First-principles data

Mo3Al (Pm-3n, no. 223) (Cr3Si structure, sheared on the (001) plane in the [110] direction, all other stresses zero) was studied in r2SCAN meta-GGA, where its shortest Mo–Al bond length at peak stress among bonds present in the unstrained crystal equals 2.6 Å, its d_max(Mo–Al) at peak stress over pairs that are neighbors at zero strain equals 3.13 Å, its min. Mo-Mo distance at max. stress (neighbors defined at zero strain) equals 2.46 Å and its longest Mo–Mo bond length at peak stress (bonds as defined in the unstrained crystal) equals 2.66 Å.